First-principles data

Interstitial Ta in Ga3AlP4 (P-43m) (an ordered alloy) was studied in HSE06 (remark: a lower state may be missing; this method missed its lab check on levels), where its zero-phonon line energy E_ZPL for capture of an electron by the defect with charge +2 equals 1.25 eV, its relaxation energy E_rel (electron capture, initial charge +2) equals 0.16 eV, its mean phonon energy ħω for electron capture at q = +2 equals 30 meV, its HR factor S, lower limit (e⁻ capture, charge state +2) equals 5.1, its classical barrier for nonradiative electron capture in the +2 charge state equals 1.92 eV and its emission peak energy for radiative electron capture in charge state +2 equals 1.09 eV.
Within r²SCAN with HSE06 band edges, Mn_Li in ferroelectric LiNbO3 (remark: this method missed its lab check on levels) is found to have an E_ZPL (hole capture, initial charge +2) of 2.73 eV, a Franck–Condon shift for hole capture at charge +2 of 1.26 eV, an avg. phonon energy (h⁺ capture at q = +2) of 60 meV, a lower bound on the HR factor for hole capture at charge +2 of 21.0, a classical barrier height Eb for nonradiative h⁺ capture at q = +2 of 0.43 eV and an emission FWHM at 300 K for hole capture in charge state +2 of 0.71 eV.